Simulation summary

We ran r2SCAN+rVV10 on melt-quenched amorphous Zn₀.₆₄W₀.₂Si₀.₁₆O₁.₅₆ (remark: a learned potential made the glass) and found that its gravimetric density is 5.408 g/cm^3, its E is 67.9 GPa, its average coordination number of the cations is 4.47, its avg. bond length is 1.900 Å and its formation energy is -2.05 eV/atom.
We ran r2SCAN+rVV10 on melt-quenched amorphous Si₀.₅₅Al₀.₂₈Y₀.₁₇O₁.₇₈ (remark: a learned potential made the glass) and found that its gravimetric density is 3.006 g/cm^3, its E is 86.9 GPa, its average coordination number of the cations is 4.49, its avg. bond length is 1.836 Å and its formation energy is -3.17 eV/atom.
When amorphous Si59Al35Y6 oxide is calculated with r2SCAN+rVV10 (remark: a learned potential made the glass), the gravimetric density is 2.634 g/cm^3, the E is 78.5 GPa, the average coordination number of the cations is 4.24, the avg. bond length is 1.744 Å and the formation energy is -3.06 eV/atom.
We ran r2SCAN+rVV10 on melt-quenched amorphous silicon aluminum oxynitride (Si₀.₈₂Al₀.₁₈O₀.₄₈₈N₀.₉₄₈) (remark: a learned potential made the glass) and found that its gravimetric density is 2.925 g/cm^3, its E is 197 GPa, its average coordination number of the cations is 4.04, its avg. bond length is 1.736 Å and its formation energy is -1.67 eV/atom.
We ran DFT-r2SCAN on amorphous calcium-titanium-zirconium (70 at.% Ca, 20 at.% Ti and 10 at.% Zr) (remark: a learned potential made the glass) and found that its gravimetric density is 2.158 g/cm^3, its average coordination number Z is 12.1, its avg. bond length is 3.664 Å and its formation energy is 0.205 eV/atom.
We ran DFT-r2SCAN on a-Fe₀.₅₁Co₀.₃₄Ta₀.₁₅ (remark: a learned potential made the glass) and found that its gravimetric density is 10.06 g/cm^3, its average coordination number Z is 12.7, its avg. bond length is 2.619 Å and its formation energy is 0.0706 eV/atom.
We ran a learned potential on amorphous Mg45Al40.5Y8Si6.5 oxide and found that its specific mass is 3.116 g/cm^3, its atom density is 83.72 atoms/nm³ and its average coordination number of the cations is 4.671.
We ran r2SCAN+rVV10 on melt-quenched amorphous Hf₀.₅₃Pb₀.₂₄Bi₀.₂₃O₁.₆₅ (remark: a learned potential made the glass) and found that its gravimetric density is 8.729 g/cm^3, its E is 73.7 GPa, its average coordination number of the cations is 5.53, its avg. bond length is 2.204 Å and its formation energy is -2.72 eV/atom.
When a-Ti₀.₅₆W₀.₃₉B₀.₀₅ is calculated with DFT-r2SCAN (remark: a learned potential made the glass), the gravimetric density is 10.14 g/cm^3, the average coordination number Z is 12.4, the avg. bond length is 2.859 Å and the formation energy is 0.153 eV/atom.
When amorphous Al70Si30 oxynitride with 23% N is calculated with r2SCAN+rVV10 (remark: a learned potential made the glass), the gravimetric density is 3.023 g/cm^3, the E is 158 GPa, the average coordination number of the cations is 4.31, the avg. bond length is 1.783 Å and the formation energy is -2.65 eV/atom.
When melt-quenched amorphous Hf₀.₄₈Nb₀.₂₂La₀.₂Ba₀.₁O₁.₉₁ is calculated with r2SCAN+rVV10 (remark: a learned potential made the glass), the gravimetric density is 7.108 g/cm^3, the E is 102 GPa, the average coordination number of the cations is 6.40, the avg. bond length is 2.247 Å and the formation energy is -3.52 eV/atom.
When amorphous Hf84Lu16 oxynitride with 50% N is calculated with r2SCAN+rVV10 (remark: a learned potential made the glass), the gravimetric density is 10.18 g/cm^3, the E is 159 GPa, the average coordination number of the cations is 5.90, the avg. bond length is 2.161 Å and the formation energy is -2.71 eV/atom.
When melt-quenched amorphous Sb₀.₅₁Se₀.₃₄Ge₀.₁₅ is calculated with r2SCAN+rVV10 (remark: a learned potential made the glass), the gravimetric density is 5.507 g/cm^3, the E is 27.6 GPa, the average coordination number Z is 2.90, the avg. bond length is 2.701 Å and the formation energy is -0.0245 eV/atom.
We ran DFT-r2SCAN on a-Co₀.₇B₀.₁₅Fe₀.₁₅ (remark: a learned potential made the glass) and found that its gravimetric density is 8.282 g/cm^3, its average coordination number Z is 12.2, its avg. bond length is 2.443 Å and its formation energy is 0.0538 eV/atom.
When amorphous Bi61Si39 oxide is calculated with r2SCAN+rVV10 (remark: a learned potential made the glass), the gravimetric density is 6.627 g/cm^3, the E is 51.8 GPa, the average coordination number of the cations is 4.81, the avg. bond length is 2.085 Å and the formation energy is -2.05 eV/atom.
We ran r2SCAN+rVV10 on amorphous Ti60Pb40 oxide (remark: a learned potential made the glass) and found that its gravimetric density is 5.954 g/cm^3, its E is 56.2 GPa, its average coordination number of the cations is 5.38, its avg. bond length is 2.162 Å and its formation energy is -2.69 eV/atom.
When melt-quenched amorphous silicon boron oxynitride (Si₀.₆₃B₀.₃₇O₁.₁₆₇N₀.₄₃₂) is calculated with r2SCAN+rVV10 (remark: a learned potential made the glass), the gravimetric density is 2.211 g/cm^3, the E is 78.8 GPa, the average coordination number of the cations is 3.58, the avg. bond length is 1.581 Å and the formation energy is -2.24 eV/atom.
When a-Fe₀.₅₆Co₀.₂₄P₀.₁₃C₀.₀₇ is calculated with DFT-r2SCAN (remark: a learned potential made the glass), the gravimetric density is 7.463 g/cm^3, the average coordination number Z is 12.0, the avg. bond length is 2.522 Å and the formation energy is 0.0165 eV/atom.
When melt-quenched amorphous Se₀.₅Ge₀.₂₆Te₀.₂₄ is calculated with r2SCAN+rVV10 (remark: a learned potential made the glass), the gravimetric density is 4.636 g/cm^3, the E is 17.8 GPa, the average coordination number Z is 2.54, the avg. bond length is 2.462 Å and the formation energy is -0.118 eV/atom.
When amorphous B65Y27Al8 oxide is calculated with r2SCAN+rVV10 (remark: a learned potential made the glass), the gravimetric density is 3.288 g/cm^3, the E is 78.8 GPa, the average coordination number of the cations is 4.31, the avg. bond length is 1.844 Å and the formation energy is -2.99 eV/atom.
When a-Ca₀.₄₈La₀.₃₂Ti₀.₂ is calculated with DFT-r2SCAN (remark: a learned potential made the glass), the gravimetric density is 3.371 g/cm^3, the average coordination number Z is 12.2, the avg. bond length is 3.686 Å and the formation energy is 0.191 eV/atom.
When amorphous Ge37As22Sb11Te30 is calculated with r2SCAN+rVV10 (remark: a learned potential made the glass), the gravimetric density is 5.467 g/cm^3, the E is 33.9 GPa, the average coordination number Z is 3.12, the avg. bond length is 2.627 Å and the formation energy is 0.0893 eV/atom.
When melt-quenched amorphous Te₀.₅S₀.₃P₀.₁₅Si₀.₀₅ is calculated with r2SCAN+rVV10 (remark: a learned potential made the glass), the gravimetric density is 4.235 g/cm^3, the E is 17.0 GPa, the average coordination number Z is 2.37, the avg. bond length is 2.474 Å and the formation energy is -0.0445 eV/atom.
We ran r2SCAN+rVV10 on melt-quenched amorphous Si0.5Al0.38B0.12O1.41N0.23 (remark: a learned potential made the glass) and found that its gravimetric density is 2.627 g/cm^3, its E is 102 GPa, its average coordination number of the cations is 4.00, its avg. bond length is 1.690 Å and its formation energy is -2.66 eV/atom.
We ran r2SCAN+rVV10 on melt-quenched amorphous Si₀.₅K₀.₂₆Na₀.₂₄O₁.₂₅ (remark: a learned potential made the glass) and found that its gravimetric density is 2.359 g/cm^3, its E is 38.3 GPa, its average coordination number of the cations is 4.82, its avg. bond length is 2.227 Å and its formation energy is -2.70 eV/atom.
When amorphous Fe70B20Y10 is calculated with DFT-r2SCAN (remark: a learned potential made the glass), the gravimetric density is 6.722 g/cm^3, the average coordination number Z is 11.7, the avg. bond length is 2.561 Å and the formation energy is 0.0177 eV/atom.
We ran r2SCAN+rVV10 on melt-quenched amorphous hafnium scandium oxynitride (Hf₀.₅₂Sc₀.₄₈O₀.₇₀₄N₀.₇₀₄) (remark: a learned potential made the glass) and found that its gravimetric density is 7.299 g/cm^3, its E is 155 GPa, its average coordination number of the cations is 5.66, its avg. bond length is 2.142 Å and its formation energy is -2.73 eV/atom.
When melt-quenched amorphous Ti₀.₅Bi₀.₄₅Ge₀.₀₅O₁.₇₈ is calculated with r2SCAN+rVV10 (remark: a learned potential made the glass), the gravimetric density is 6.525 g/cm^3, the E is 77.7 GPa, the average coordination number of the cations is 5.53, the avg. bond length is 2.105 Å and the formation energy is -2.43 eV/atom.
We ran r2SCAN+rVV10 on melt-quenched amorphous Zr₀.₅Pb₀.₂₇Ti₀.₂₃O₁.₇₃ (remark: a learned potential made the glass) and found that its gravimetric density is 6.055 g/cm^3, its E is 85.3 GPa, its average coordination number of the cations is 5.83, its avg. bond length is 2.175 Å and its formation energy is -3.08 eV/atom.
We ran r2SCAN+rVV10 on amorphous Ti80Nb14Pb6 oxide (remark: a learned potential made the glass) and found that its gravimetric density is 4.448 g/cm^3, its E is 117 GPa, its average coordination number of the cations is 5.75, its avg. bond length is 1.991 Å and its formation energy is -3.15 eV/atom.
When amorphous Sb27Ge5Se68 is calculated with r2SCAN+rVV10 (remark: a learned potential made the glass), the gravimetric density is 4.953 g/cm^3, the E is 19.2 GPa, the avg. bond length is 2.569 Å and the formation energy is -0.137 eV/atom.
We ran r2SCAN+rVV10 on melt-quenched amorphous Hf₀.₄₃Si₀.₃₉Al₀.₁₈O₁.₉₁ (remark: a learned potential made the glass) and found that its gravimetric density is 5.478 g/cm^3, its E is 106 GPa, its average coordination number of the cations is 4.97, its avg. bond length is 1.903 Å and its formation energy is -3.30 eV/atom.